Calculated properties

compound & symmetry & system & theory & remark & E_form [eV] \\
\hline
Mo₂Se₃Te & P3m1, no. 156 & neutral hydrogen interstitial (Hᵢ), 24-atom simulation cell, with respect to the elemental phases & PBE+D3(BJ) & - & 1.01 \\
NbWSi4 & Cmmm & neutral Nb vacancy, 36-atom cell, from the pure elements & r2SCAN & doubtful: it includes the strain energy of another functional's geometry & 4.12 \\
YScTa2O8 & P2 & neutral Ta vacancy (site 1 of 2), 24-atom cell, from the pure elements & MACE-MPA-0 (machine-learned potential) & - & 17.56 \\
InCuSSe & Pmm2, no. 25 & neutral vacant copper site (VCu), 32-atom simulation cell, with respect to the elemental phases & PBEsol & - & 0.57 \\
InAl6P5As2 & Imm2 & neutral P-on-As antisite (next to 2 Al and 2 In), 28-atom cell, from the pure elements & PET-OMat-S (machine-learned potential) & - & -0.24 \\
TaZrBa₂O₆ & Fm3̄m, no. 225 & neutral vacant barium site (VBa), 40-atom simulation cell, with respect to the elemental phases & MACE-MPA-0 (machine-learned potential) & - & 0.41 \\
SiGe & P3m1, no. 156 & neutral vacant germanium site (VGe) (site 1 of 4), supercell of 32 atoms, under germanium-rich conditions & PBEsol & - & 2.43 \\
TaTiSi₄ & Amm2, no. 38 & neutral vacant titanium site (VTi), 30-atom simulation cell, with respect to the elemental phases & r2SCAN+rVV10 & doubtful: it includes the strain energy of another functional's geometry & 2.13 \\